Task: estimate the ωB97M-V/SMD//B3LYP-D4 with no outer waters result for aqueous [RuO4]⁻ (tetrahedral, doublet).
Answer: intrinsic atomic orbital charge on Ru 1.95 e, mean intrinsic atomic orbital charge per oxo ligand -0.74 e and spin population on Ru 0.53

Task: estimate the ωB97M-V/SMD//B3LYP-D4 with no outer waters result for the aqueous [Ru(C2H3O2)(H2O)5]²⁺ ion (octahedral, doublet, ligand bound by 1 carboxyl O; ligand, in any protonation state: acetate).
Answer: intrinsic atomic orbital charge on Ru 1.41 e, intrinsic atomic orbital charge on the acetate ligand -0.49 e, mean intrinsic atomic orbital charge per water ligand 0.22 e, intrinsic atomic orbital charge on the most positive H 0.455 e and spin population on Ru 0.91

Q: What does ωB97M-V/SMD//B3LYP-D4 with no outer waters give for the [Ru(C2O4)2(H2O)2]⁻ anion in water (octahedral, doublet, ligand bound by 4 carboxyl O; ligand, in any protonation state: oxalate)?
A: The intrinsic atomic orbital charge on Ru is 1.36 e, the mean intrinsic atomic orbital charge per oxalate ligand is -1.38 e, the mean intrinsic atomic orbital charge per water ligand is 0.20 e, the intrinsic atomic orbital charge on the most positive H is 0.447 e and the spin population on Ru is 0.94.

Task: estimate the ωB97M-V/SMD//B3LYP-D4 with no outer waters result for [Ru(C3H2O4)(H2O)4](aq) (octahedral, singlet, ligand bound by 2 carboxyl O; ligand, in any protonation state: malonate).
Answer: intrinsic atomic orbital charge on Ru 0.90 e, intrinsic atomic orbital charge on the malonate ligand -1.52 e, mean intrinsic atomic orbital charge per water ligand 0.16 e and intrinsic atomic orbital charge on the most positive H 0.433 e